Q: What does r2SCAN+rVV10 give for MnGeF8 (C2/m)?
A: The calculated energy gap is 1.98 eV.